DFT results

crystal	symmetry	system	theory	remark	result	experiment
MgCd2S2Se	Imm2	As substituting for Se, 1 in 5	r2SCAN	doubtful	calculated largest gap near E_F 0.956 eV	-
Cd2STe	P3m1	neutral Te_i, 36-atom host supercell	M06-2X	-	calculated largest gap near E_F 3.229 eV; calculated highest occupied to lowest unoccupied eigenvalue gap 3.229 eV	-
SnZn3CdO6	R3m	neutral V_O (next to 1 Zn), 33-atom host supercell	PBEsol	-	calculated largest gap near E_F 0.458 eV; calculated highest occupied to lowest unoccupied eigenvalue gap 0.458 eV	-
NiIn2GeO6	R3	Ga substituting for Ge, 1 in 4	HISS	-	calculated largest gap near E_F 3.312 eV; calculated highest occupied to lowest unoccupied eigenvalue gap 0.000 eV; total magnetic moment per cell 7 μ_B; maximum local spin moment 1.771 μ_B	-
AlGa2In3N6	P2	-	r2SCAN	-	calculated largest gap near E_F 1.124 eV; calculated highest occupied to lowest unoccupied eigenvalue gap 1.124 eV	-
1T-titanium disulfide	-	-	B1WC	-	calculated largest gap near E_F 0.622 eV; calculated highest occupied to lowest unoccupied eigenvalue gap 0.622 eV	band gap = 0.3 eV (CdI2 type, single crystal)
Hg6SSe5	C2	Sb_Se (site 2 of 3), sublattice concentration 1/15	DD-RSH-CAM	doubtful: a hybrid seldom loses a moment, so this one has probably kept a false state from its start	calculated largest gap near E_F 0.724 eV; calculated highest occupied to lowest unoccupied eigenvalue gap 0.000 eV; total magnetic moment per cell 0.000 μ_B; maximum local spin moment 0.000 μ_B	-
Hg2Cd4S5Te	C222	neutral S_Hg, 24-atom host supercell	HISS	-	calculated largest gap near E_F 1.940 eV; calculated highest occupied to lowest unoccupied eigenvalue gap 1.940 eV	-